Simulation summary

Cu$_3$NbSe$_3$S (R3m) | PBE+D3(BJ)-ATM | hole effective mass m$_h$* harmonically averaged over directions 0.581 m_0
PtCo$_3$Si$_4$ (Amm2), under biaxial strain of +0.5% in the (010) plane | MACE-MPA-0 (machine-learned potential) | strain energy 0.365 meV per atom | direction-averaged in-plane stress σ$_{ip}$ (positive for tension) 0.978 GPa